First-principles data

When SrY2S4 (Pnma) is calculated with r2SCAN+rVV10, the CB to CB+1 separation ΔE at the CBM k-point is 0.55 eV, the closest approach in energy of the top valence band to the next lower band around the VBM is 0.06 eV, the lowest hole effective mass in any crystal direction is 0.49 m₀, the m_h* along the heaviest direction is 2.53 m₀, the abs(E_v↑ − E_v↓) is 0.00 eV and the energy separation between the highest and second-highest valence bands at the VBM k-point is 0.23 eV. We ran DFT-r2SCAN on RuAs₁₂O₂₀ (I23, cubic) and found that its CB to CB+1 separation ΔE at the CBM k-point is 0.19 eV, its closest approach in energy of the top valence band to the next lower band around the VBM is 0.00 eV, its lowest hole effective mass in any crystal direction is 3.50 m₀, its m_h* along the heaviest direction is 3.50 m₀, its abs(E_v↑ − E_v↓) is 0.00 eV and its energy separation between the highest and second-highest valence bands at the VBM k-point is 0.00 eV. We ran r2SCAN+rVV10 on stannite Ag₂ZnSnS₄ and found that its CB to CB+1 separation ΔE at the CBM k-point is 2.20 eV, its closest approach in energy of the top valence band to the next lower band around the VBM is 0.00 eV, its lowest hole effective mass in any crystal direction is 0.79 m₀, its m_h* along the heaviest direction is 0.90 m₀, its abs(E_v↑ − E_v↓) is 0.00 eV and its energy separation between the highest and second-highest valence bands at the VBM k-point is 0.00 eV. When Ba(ClO₄)₂ (Fddd, orthorhombic) is calculated with r2SCAN+rVV10, the CB to CB+1 separation ΔE at the CBM k-point is 0.20 eV, the closest approach in energy of the top valence band to the next lower band around the VBM is 0.00 eV, the lowest hole effective mass in any crystal direction is 5.08 m₀, the abs(E_v↑ − E_v↓) is 0.00 eV and the energy separation between the highest and second-highest valence bands at the VBM k-point is 0.02 eV. When PbAs₂O₆ (P3̄1m, trigonal) is calculated with DFT-r2SCAN, the CB to CB+1 separation ΔE at the CBM k-point is 2.27 eV, the closest approach in energy of the top valence band to the next lower band around the VBM is 1.31 eV, the lowest hole effective mass in any crystal direction is 0.39 m₀, the m_h* along the heaviest direction is 0.97 m₀, the abs(E_v↑ − E_v↓) is 0.00 eV and the energy separation between the highest and second-highest valence bands at the VBM k-point is 1.52 eV. When AgZn₂InTe₄ (I4̄2m, tetragonal) is calculated with r2SCAN+rVV10, the CB to CB+1 separation ΔE at the CBM k-point is 1.29 eV, the closest approach in energy of the top valence band to the next lower band around the VBM is 0.00 eV, the lowest hole effective mass in any crystal direction is 0.46 m₀, the m_h* along the heaviest direction is 0.54 m₀, the abs(E_v↑ − E_v↓) is 0.00 eV and the energy separation between the highest and second-highest valence bands at the VBM k-point is 0.00 eV. When V₂MoO₈ (Cmm2, orthorhombic) is calculated with r2SCAN+rVV10, the CB to CB+1 separation ΔE at the CBM k-point is 1.47 eV, the closest approach in energy of the top valence band to the next lower band around the VBM is 0.00 eV, the lowest hole effective mass in any crystal direction is 1.01 m₀, the m_h* along the heaviest direction is 45.9 m₀, the abs(E_v↑ − E_v↓) is 0.00 eV and the energy separation between the highest and second-highest valence bands at the VBM k-point is 0.04 eV. We ran DFT-r2SCAN on BaGe2O5 (Cmce) and found that its CB to CB+1 separation ΔE at the CBM k-point is 0.81 eV, its closest approach in energy of the top valence band to the next lower band around the VBM is 0.00 eV, its lowest hole effective mass in any crystal direction is 0.98 m₀, its m_h* along the heaviest direction is 27.84 m₀, its abs(E_v↑ − E_v↓) is 0.00 eV and its energy separation between the highest and second-highest valence bands at the VBM k-point is 0.03 eV. When AgMg2InS4 (Pmn21) is calculated with r2SCAN+rVV10, the CB to CB+1 separation ΔE at the CBM k-point is 1.03 eV, the closest approach in energy of the top valence band to the next lower band around the VBM is 0.00 eV, the lowest hole effective mass in any crystal direction is 0.70 m₀, the m_h* along the heaviest direction is 8.45 m₀, the abs(E_v↑ − E_v↓) is 0.00 eV and the energy separation between the highest and second-highest valence bands at the VBM k-point is 0.09 eV. We ran DFT-r2SCAN on SrSiO3 (Pm-3m) and found that its CB to CB+1 separation ΔE at the CBM k-point is 2.66 eV, its closest approach in energy of the top valence band to the next lower band around the VBM is 0.00 eV, its lowest hole effective mass in any crystal direction is 1.58 m₀, its m_h* along the heaviest direction is 1.58 m₀, its abs(E_v↑ − E_v↓) is 0.00 eV and its energy separation between the highest and second-highest valence bands at the VBM k-point is 0.00 eV. When alpha-Zr(SO₄)₂ is calculated with r2SCAN+rVV10, the CB to CB+1 separation ΔE at the CBM k-point is 0.00 eV, the closest approach in energy of the top valence band to the next lower band around the VBM is 0.00 eV, the lowest hole effective mass in any crystal direction is 3.52 m₀, the m_h* along the heaviest direction is 15.93 m₀, the abs(E_v↑ − E_v↓) is 0.00 eV and the energy separation between the highest and second-highest valence bands at the VBM k-point is 0.06 eV. When elpasolite Cs₂NaBiCl₆ is calculated with r2SCAN+rVV10, the CB to CB+1 separation ΔE at the CBM k-point is 0.96 eV, the closest approach in energy of the top valence band to the next lower band around the VBM is 0.57 eV, the lowest hole effective mass in any crystal direction is 2.81 m₀, the m_h* along the heaviest direction is 2.81 m₀, the abs(E_v↑ − E_v↓) is 0.00 eV and the energy separation between the highest and second-highest valence bands at the VBM k-point is 0.88 eV. When Sr₂PdO₃ (Immm, orthorhombic) is calculated with r2SCAN+rVV10, the CB to CB+1 separation ΔE at the CBM k-point is 2.96 eV, the closest approach in energy of the top valence band to the next lower band around the VBM is 0.05 eV, the lowest hole effective mass in any crystal direction is 0.64 m₀, the abs(E_v↑ − E_v↓) is 0.00 eV and the energy separation between the highest and second-highest valence bands at the VBM k-point is 0.39 eV. We ran r2SCAN+rVV10 on anti-Ruddlesden-Popper Sr4Sb2O (I4/mmm) and found that its CB to CB+1 separation ΔE at the CBM k-point is 0.52 eV, its closest approach in energy of the top valence band to the next lower band around the VBM is 0.00 eV, its lowest hole effective mass in any crystal direction is 0.37 m₀, its m_h* along the heaviest direction is 1.60 m₀, its abs(E_v↑ − E_v↓) is 0.00 eV and its energy separation between the highest and second-highest valence bands at the VBM k-point is 0.00 eV. We ran r2SCAN+rVV10 on gamma-In₂Se₃ and found that its CB to CB+1 separation ΔE at the CBM k-point is 0.60 eV, its closest approach in energy of the top valence band to the next lower band around the VBM is 0.00 eV, its lowest hole effective mass in any crystal direction is 1.60 m₀, its m_h* along the heaviest direction is 2.49 m₀, its abs(E_v↑ − E_v↓) is 0.00 eV and its energy separation between the highest and second-highest valence bands at the VBM k-point is 0.15 eV. When CdGe₂I₆ (P3̄1m, trigonal) is calculated with r2SCAN+rVV10, the CB to CB+1 separation ΔE at the CBM k-point is 1.19 eV, the closest approach in energy of the top valence band to the next lower band around the VBM is 0.15 eV, the lowest hole effective mass in any crystal direction is 0.83 m₀, the m_h* along the heaviest direction is 1.81 m₀, the abs(E_v↑ − E_v↓) is 0.00 eV and the energy separation between the highest and second-highest valence bands at the VBM k-point is 0.16 eV.